We ran r²SCAN+rVV10 on the reaction Ru(tmm)(CO)3 → Ru(tmm)(CO)2* + CO* (Ru(tmm)(CO)3 = tricarbonyl(trimethylenemethane)ruthenium) at a full inhibitor layer of imidazole (bound by imidazole → C3H3N2* + ½ H2; 3.9 per nm²), less one molecule per cell, on clean TiN(100) surface (1.78 nm² surface unit cell) (remark: not checked against measurements; the inhibitors move aside, over an unknown barrier) and found that its ΔE_rxn (separated reactants → adsorbed products) is -1.14 eV.

When the reaction O-H* + HfCl4 → O-HfCl3* + HCl at a full inhibitor layer of (dimethylamino)trimethylsilane (bound by SiMe3(NMe2) + H* → SiC3H9* + C2H7N; 3.1 per nm²), less one molecule per cell, on hydroxylated monoclinic HfO2(-111), with 2.3 terminal OH and 2.3 bridging OH per nm² (1.31 nm² cell) is calculated with optB88-vdW//r²SCAN+rVV10 (remark: not checked against measurements; the reference layer relaxed to a lower form), the E(separated products) − E(separated reactants) is -1.32 eV.

When the reaction Mo(CO)6 → Mo(CO)5* + CO at a full inhibitor layer of octylphosphonic acid (bound by OctPO3H2 + OH* → PC8H18O3* + H2O; 4.1 per nm²), less one molecule per cell, on a-SiO2 (4.1 OH/nm²) (10 Pa gas pressure, 1.45 nm² cell) is calculated with transition-state theory on rev-vdW-DF2//r²SCAN+rVV10 (remark: not checked against measurements; an unconfirmed saddle; one patch of a glass that a learned potential made; the reference layer relaxed to a lower form; the slab has a lower form; with estimated vibrations), the log10(k/s⁻¹) from the adsorbed state at 250 °C is -8.1.

When the reaction Hf(NEtMe)4 → Hf(NEtMe)3* + NEtMe* (Hf(NEtMe)4 = tetrakis(ethylmethylamido)hafnium) on amorphous Al2O3 with 7.2 F per nm² (2.22 nm² cell) is calculated with r²SCAN+rVV10 (remark: this method missed its lab check on barriers; one patch of a glass that a learned potential made; the slab has a lower form), the apparent activation energy relative to the separated reactants is -2.24 eV.